DFT results

compound & symmetry & case & method & remark & result \\
\hline
sodium sulfate-II & - & - & r2SCAN+rVV10 & - & calculated E$_{g}$ 6.07 eV \\
CuZn2AlTe4 & I-42m & temperature: 300 & PBEsol & - & PBEsol phonon thermal conductivity in the c direction at 300 K from the Boltzmann transport equation 12.04 W m⁻¹ K⁻¹ \\
Cu$_{2}$PbTeSe$_{2}$ & Cmc2$_{1}$ & - & r2SCAN+rVV10 & - & density ρ 6.71 g/cm^3; signed distance to the hull of all other phases (positive above) 113 meV/atom; cohesive energy (E$_{coh}$) 3.41 eV/atom; D(E$_{F}$) 0.83 per eV per atom \\
stannite silver zinc tin sulfide & - & - & a fit to the RPA's screening (on r2SCAN's bands) & - & screening parameter 1.24 Å⁻¹ \\
Hf$_{7}$CeO$_{16}$ & P1 & - & HSE06 & - & density ρ 9.94 g/cm^3; signed distance to the hull of all other phases (positive above) 44 meV/atom \\
MoSi2-type ZnTi$_{2}$ & - & - & PBEsol & - & e-ph-limited resistivity at 300 K, minimised over current direction 45.01 micro-ohm cm; ratio of the resistivity along the least conductive direction to that along the most conductive 1.09; phonon-limited electrical resistivity at 77 K from the Ziman formula 6.62 micro-ohm cm; phonon-limited TCR at 300 K 0.371 % per K; Drude relaxation time at 300 K 6.6 fs; Drude plasma frequency ω$_{p}$ from PBEsol 4.01 eV \\
copper metavanadate (CuV$_{2}$O$_{6}$) & P-1 & gap: HSE06, wavelength: 589, thickness: 500 & r2SCAN+U with independent particles and HSE06's gap, where absorption reaches 1 per μm & by direct transitions alone, 0.41 eV above the indirect gap & E(α = 1 μm⁻¹) 3.74 eV \\
spinel zinc indate & - & - & r²SCAN & - & E$_{form}$ -1.76 eV/atom \\